Simulation summary

compound	system	theory	remark	binding energy (positive if bound) relative to 2 separate atoms of interstitial H 0.4 Å into the monolayer WS2 (Fermi level at the CBM of monolayer WS2) [eV]
S vacancy with 2 H atoms added near the interface between amorphous HfO2 and monolayer WS2	located in the single layer of WS2, 1.5 Å off interface #1	r2SCAN+rVV10	one site in one model; not checked against measurements	0.44